Calculated properties

Crystal  System  Method  Remark  Result
H-covered Si(110) with one adatom bound to each topmost Si  etch step (*Si)(*SiH)2SiH + HF(g) → (*Si)(*SiH)2SiF + H2(g) (HF replacing H), simulation box with 1.25 nm² in-plane area  HSE06-D3(BJ)//r²SCAN+rVV10 with a CCSD(T) cluster correction  not checked against measurements  adsorption energy before reaction (negative if bound) -0.08 eV; reaction energy (from the separated reactants to the separated products) -0.91 eV; reaction energy (from the separated reactants to the adsorbed products, before desorption) -0.95 eV; desorption energy of the gaseous product 0.04 eV
amorphous SiO2 with 4.1 OH per nm²  reaction O-H* + SiCl4 → O-SiCl3* + HCl (first ligand exchange), 1.45 nm² cell  rev-vdW-DF2//r²SCAN+rVV10  not checked against measurements; one patch of a glass that a learned potential made  adsorption energy before reaction (negative if bound) -0.56 eV; reaction energy (from the separated reactants to the separated products) -0.26 eV; reaction energy (from the separated reactants to the separated products, at the best site found) -0.55 eV; reaction energy (from the separated reactants to the adsorbed products, before desorption) -0.57 eV; desorption energy of the gaseous product 0.31 eV